First-principles data

Task: estimate the transition-state theory on HSE06-D3(BJ)//r2SCAN+rVV10 result for the reaction [C4H10O3Si]H* + RuO4 → [C4H10O3Si]ORuO2(OH)* at a full inhibitor layer of butyltrihydroxysilane (bound by Si(nBu)(OH)3 + NH2* → SiC4H11O3* + NH3; 3.4 per nm²) on amorphous Si₃N₄ surface with 4.3 NH₂ nm⁻² and 4.3 NH nm⁻² (1.16 nm² periodic slab, gas held at 10 Pa) (remark: not checked against measurements; its edge-sharing tetrahedra may be unusually reactive; its electronic state is in doubt; one patch of a glass that a learned potential made; the slab has a lower form; with estimated vibrations).
Answer: Arrhenius activation energy of the surface reaction starting from the adsorbed state at 250 °C 0.69 eV, log10 k_fwd (k_fwd in s⁻¹, adsorbed reactant) at 250 °C 5.4, log10 of the reverse rate constant in s⁻¹ at 250 °C -10.0 and log10 of the reactive sticking coefficient at 250 °C -7.2

Q: What does transition-state theory on HSE06-D3(BJ)//r2SCAN+rVV10 give for the reaction O-H* + SiHCl3 → O-SiHCl2* + HCl on methylated amorphous SiO2 (a model of SiOCH), with 2.8 Si-CH3 and 1.4 OH per nm² (1.45 nm² cell, gas at 10 Pa) (remark: r2SCAN+rVV10 missed its lab check on sticking probabilities; a higher saddle may lie on the way; one patch of a glass that a learned potential made; the slab may have a lower form)?
A: The Arrhenius activation energy of the surface reaction starting from the adsorbed state at 250 °C is 0.91 eV, the log10 k_fwd (k_fwd in s⁻¹, adsorbed reactant) at 250 °C is 2.4, the log10 of the reverse rate constant in s⁻¹ at 250 °C is -0.1 and the log10 of the reactive sticking coefficient at 250 °C is -8.5.

Task: estimate the transition-state theory on HSE06-D3(BJ)//r2SCAN+rVV10 result for the reaction O-H* + BuCN → O-(BuCN·H)* (BuCN = pentanenitrile) on amorphous Al₂O₃ with 7.2×10¹⁴ OH/cm² (1.11 nm² periodic slab, gas held at 10 Pa) (remark: r2SCAN+rVV10 missed its lab check on sticking probabilities; a higher saddle may lie on the way; one patch of a glass that a learned potential made; the slab has a lower form).
Answer: Arrhenius activation energy of the surface reaction starting from the adsorbed state at 250 °C 1.32 eV, log10 k_fwd (k_fwd in s⁻¹, adsorbed reactant) at 250 °C -1.1, log10 of the reverse rate constant in s⁻¹ at 250 °C 3.6 and log10 of the forward rate per site in s⁻¹ at 250 °C, ignoring the reverse reaction -4.2

Task: estimate the transition-state theory on r2SCAN+rVV10 result for the reaction Hf(NMe2)4 → C8H23HfN4* + H* (by C-H scission; Hf(NMe2)4 = tetrakis(dimethylamido)hafnium) at a full inhibitor layer of aniline (bound by aniline → C6H6N* + ½ H2; 4.3 per nm²) on NiAl(110) (clean surface) (0.92 nm² periodic slab, gas held at 10 Pa) (remark: not checked against measurements; a higher saddle may lie on the way; an unconfirmed saddle; the inhibitors move aside, over an unknown barrier; with estimated vibrations).
Answer: Arrhenius activation energy of the surface reaction starting from the adsorbed state at 250 °C 2.94 eV, log10 of the frequency factor for reaction of the adsorbed molecule in s⁻¹ at 250 °C 8.6, log10 k_fwd (k_fwd in s⁻¹, adsorbed reactant) at 250 °C -19.7, log10 of the reverse rate constant in s⁻¹ at 250 °C -4.2 and log10 of the reactive sticking coefficient at 250 °C -32.5

Task: estimate the transition-state theory on optB88-vdW//r2SCAN+rVV10 result for the reaction RuCpEt(CO)2 → C9H9O2Ru* + H* (by C-H scission; RuCpEt(CO)2 = dicarbonyl(cyclopentadienyl)(ethyl)ruthenium) at a full inhibitor layer of butanethiol (bound by BuSH → C4H9S* + ½ H2; 5.7 per nm²) on bare Ru(0001) (1.57 nm² cell, gas at 10 Pa) (remark: not checked against measurements; from a constrained structure, not a true saddle; the inhibitors move aside, over an unknown barrier; with estimated vibrations).
Answer: Arrhenius activation energy of the surface reaction starting from the adsorbed state at 250 °C 5.33 eV, log10 k_fwd (k_fwd in s⁻¹, adsorbed reactant) at 250 °C -40.3 and log10 of the reactive sticking coefficient at 250 °C -54.6

Q: What does transition-state theory on r2SCAN+rVV10 give for the reaction Ru(C6H6)(chd) → Ru(chd)* + C6H6* (Ru(C6H6)(chd) = (benzene)(1,3-cyclohexadiene)ruthenium) at a full inhibitor layer of bis(dimethylamino)dimethylsilane (bound by SiMe2(NMe2)2 → SiC4H12N* + C2H6N*; 1.1 per nm²) on TiN(100) (clean surface) (1.78 nm² periodic slab, gas held at 10 Pa) (remark: not checked against measurements; an unconfirmed saddle; its electronic state is in doubt; with estimated vibrations)?
A: The Arrhenius activation energy of the surface reaction starting from the adsorbed state at 250 °C is 1.70 eV, the log10 of the frequency factor for reaction of the adsorbed molecule in s⁻¹ at 250 °C is 13.0, the log10 k_fwd (k_fwd in s⁻¹, adsorbed reactant) at 250 °C is -3.3, the log10 of the reverse rate constant in s⁻¹ at 250 °C is -1.2 and the log10 of the forward rate per site in s⁻¹ at 250 °C, ignoring the reverse reaction is -11.0.

Q: What does transition-state theory on r2SCAN+rVV10 give for the reaction [C6H5N]H* + SiH3(NiPr2) → [C6H5N]SiH3* + HNiPr2 (SiH3(NiPr2) = (diisopropylamino)silane) at a full inhibitor layer of aniline (bound by aniline → C6H6N* + ½ H2; 5.4 per nm²), less one molecule per cell, on bare Cu(111) (1.48 nm² cell, gas at 10 Pa) (remark: not checked against measurements; a higher saddle may lie on the way; an unconfirmed saddle; other bonds change too; with estimated vibrations)?
A: The Arrhenius activation energy of the surface reaction starting from the adsorbed state at 250 °C is 1.64 eV, the log10 of the frequency factor for reaction of the adsorbed molecule in s⁻¹ at 250 °C is 12.4, the log10 k_fwd (k_fwd in s⁻¹, adsorbed reactant) at 250 °C is -3.4, the log10 of the reverse rate constant in s⁻¹ at 250 °C is 7.4 and the log10 of the reactive sticking coefficient at 250 °C is -18.4.

Task: estimate the transition-state theory on optB88-vdW//r2SCAN+rVV10 result for the reaction GaMe3 → GaMe2* + Me* (GaMe3 = trimethylgallium) at a full inhibitor layer of (dimethylamino)trimethylsilane (bound by SiMe3(NMe2) → SiC5H14N* + ½ H2; 2.0 per nm²) on bare (110) face of molybdenum (1.54 nm² periodic slab, gas held at 10 Pa) (remark: not checked against measurements; from a constrained structure, not a true saddle; the inhibitors move aside, over an unknown barrier; the top may be a constrained point on the way into the layer; with estimated vibrations).
Answer: Arrhenius activation energy of the surface reaction starting from the adsorbed state at 250 °C 0.13 eV, log10 k_fwd (k_fwd in s⁻¹, adsorbed reactant) at 250 °C 10.8, log10 of the reverse rate constant in s⁻¹ at 250 °C 1.5 and log10 of the forward rate per site in s⁻¹ at 250 °C, ignoring the reverse reaction 2.9

Q: What does transition-state theory on rev-vdW-DF2//r2SCAN+rVV10 give for the reaction Ru(tmm)(CO)3 → Ru(tmm)(CO)2* + CO* (Ru(tmm)(CO)3 = tricarbonyl(trimethylenemethane)ruthenium) at a full inhibitor layer of butanal (bound by butanal → C4H7O* + ½ H2; 4.0 per nm²), less one molecule per cell, on bare (110) face of tungsten (1.48 nm² periodic slab, gas held at 10 Pa) (remark: not checked against measurements; from a constrained structure, not a true saddle; the inhibitors move aside, over an unknown barrier; the rate leaves out the wait in a deeper state, so may be far too fast; the top may be a constrained point on the way into the layer; with estimated vibrations)?
A: The Arrhenius activation energy of the surface reaction starting from the adsorbed state at 250 °C is 1.33 eV, the log10 k_fwd (k_fwd in s⁻¹, adsorbed reactant) at 250 °C is 0.7, the log10 of the reverse rate constant in s⁻¹ at 250 °C is -13.6 and the log10 of the reactive sticking coefficient at 250 °C is -11.2.

Task: estimate the transition-state theory on HSE06-D3(BJ)//r2SCAN+rVV10 result for the reaction O-H* + RuCpEt(CO)2 → O-Ru(C5H5)(CO)2* + C2H6 (RuCpEt(CO)2 = dicarbonyl(cyclopentadienyl)(ethyl)ruthenium) on amorphous WO₃ with an OH density of 4.1 nm⁻², as a model of native W oxide (1.46 nm² periodic slab, gas held at 10 Pa) (remark: r2SCAN+rVV10 missed its lab check on sticking probabilities; a lower path may exist; one patch of a glass that a learned potential made).
Answer: Arrhenius activation energy of the surface reaction starting from the adsorbed state at 250 °C 0.65 eV, log10 k_fwd (k_fwd in s⁻¹, adsorbed reactant) at 250 °C 6.9, log10 of the reverse rate constant in s⁻¹ at 250 °C -5.6 and log10 of the reactive sticking coefficient at 250 °C -3.2

Q: What does transition-state theory on optB88-vdW//r2SCAN+rVV10 give for the reaction Cl* + SiH4 → H* + SiH3Cl on Si(100)-(2×1), with one Cl on each dimer atom (1.18 nm² cell, gas at 10 Pa) (remark: r2SCAN+rVV10 missed its lab check on sticking probabilities)?
A: The Arrhenius activation energy of the surface reaction starting from the adsorbed state at 250 °C is 1.52 eV, the log10 k_fwd (k_fwd in s⁻¹, adsorbed reactant) at 250 °C is -4.2, the log10 of the reverse rate constant in s⁻¹ at 250 °C is 0.2 and the log10 of the reactive sticking coefficient at 250 °C is -16.4.

Q: What does transition-state theory on rev-vdW-DF2//r2SCAN+rVV10 give for the reaction O-H* + HfCpCl3 → O-Hf(C5H5)Cl2* + HCl (HfCpCl3 = trichloro(cyclopentadienyl)hafnium) on Cu native-oxide surrogate, Cu₂O(100) with 5.6 bridging OH per square nanometer (1.43 nm² periodic slab, gas held at 10 Pa) (remark: this method missed its lab check on sticking probabilities; includes a rearrangement of the surface)?
A: The Arrhenius activation energy of the surface reaction starting from the adsorbed state at 250 °C is 0.55 eV and the log10 k_fwd (k_fwd in s⁻¹, adsorbed reactant) at 250 °C is 7.2.

Task: estimate the transition-state theory on ωB97M-V//r2SCAN+rVV10 result for the reaction EtI → I* + C2H5* (EtI = iodoethane) on amorphous HfO₂ with 6.7×10¹⁴ OH/cm² (1.19 nm² periodic slab, gas held at 10 Pa) (remark: r2SCAN+rVV10 missed its lab check on sticking probabilities; one patch of a glass that a learned potential made; with estimated vibrations).
Answer: Arrhenius activation energy of the surface reaction starting from the adsorbed state at 250 °C 1.32 eV, log10 k_fwd (k_fwd in s⁻¹, adsorbed reactant) at 250 °C 0.1, log10 of the reverse rate constant in s⁻¹ at 250 °C -5.0 and log10 of the forward rate per site in s⁻¹ at 250 °C, ignoring the reverse reaction -4.0

Task: estimate the transition-state theory on HSE06-D3(BJ)//r2SCAN+rVV10 result for the reaction O-H* + HfCl4 → O-HfCl3* + HCl at a full inhibitor layer of bis(dimethylamino)dimethylsilane (bound by SiMe2(NMe2)2 + H* → SiC4H12N* + C2H7N; 3.1 per nm²) on amorphous Ta₂O₅ with 4.7×10¹⁴ OH/cm² (1.27 nm² periodic slab, gas held at 10 Pa) (remark: not checked against measurements; an unconfirmed saddle; one patch of a glass that a learned potential made; the slab has a lower form; with estimated vibrations).
Answer: Arrhenius activation energy of the surface reaction starting from the adsorbed state at 250 °C 1.19 eV, log10 k_fwd (k_fwd in s⁻¹, adsorbed reactant) at 250 °C -0.6 and log10 of the reactive sticking coefficient at 250 °C -13.1

Q: What does transition-state theory on HSE06-D3(BJ)//r2SCAN+rVV10 give for the reaction O-H* + MoCl5 → O-MoCl4* + HCl at a full inhibitor layer of acetylacetone (enol) (bound by Hacac + OH* → C5H7O2* + H2O; 2.0 per nm²), less one molecule per cell, on amorphous TiO₂ with 4.1×10¹⁴ OH/cm² (1.46 nm² periodic slab, gas held at 10 Pa) (remark: not checked against measurements; one patch of a glass that a learned potential made; with estimated vibrations)?
A: The Arrhenius activation energy of the surface reaction starting from the adsorbed state at 400 °C is 0.10 eV, the log10 k_fwd (k_fwd in s⁻¹, adsorbed reactant) at 400 °C is 12.5, the log10 of the reverse rate constant in s⁻¹ at 400 °C is 11.7 and the log10 of the reactive sticking coefficient at 400 °C is 0.0.